First-principles data

rhombohedral TaNb5N6 (space group R3)
functional: rev-vdW-DF2
remark: doubtful: it includes the strain energy of another functional's geometry
ΔE_f: -0.91 eV per atom

orthorhombic NiAg3O6 (space group Cmmm)
functional: r2SCAN
remark: doubtful
ΔE_f: -0.12 eV per atom

Hg3ZnSe2Te2 (space group Pmm2)
functional: r2SCAN+SOC
ΔE_f: -0.34 eV per atom

Fe5WSi4 (space group P4/mmm)
functional: BLYP
ΔE_f: -0.11 eV per atom

rhombohedral MnFe3 (space group R-3m)
functional: MACE-MPA-0 (machine-learned potential)
ΔE_f: 0.06 eV per atom

tetragonal TaAg2Cu (space group P4/mmm)
functional: PET-OMat-S (machine-learned potential)
ΔE_f: 0.22 eV per atom

trigonal TaPt2Se3Te3 (space group P3m1)
functional: mBEEF
remark: doubtful: it includes the strain energy of another functional's geometry
ΔE_f: -0.40 eV per atom

InAlPSb (space group P2221)
functional: r2SCAN
ΔE_f: -0.33 eV per atom

tetragonal LiFeSe2 (space group I-42d)
functional: MACE-MPA-0 (machine-learned potential)
remark: not the ground state
ΔE_f: -0.49 eV per atom

hexagonal Al2TeSe (space group P-6m2)
functional: rev-vdW-DF2
ΔE_f: -0.54 eV per atom

ZrTiSi2Se2 (space group P4mm)
functional: PET-MAD-S 1.6 (machine-learned potential)
ΔE_f: -1.07 eV per atom

tetragonal Ag3TlGa2S6 (space group I-4)
functional: r2SCAN+SOC
remark: doubtful: it includes the strain energy of another functional's geometry
ΔE_f: -0.51 eV per atom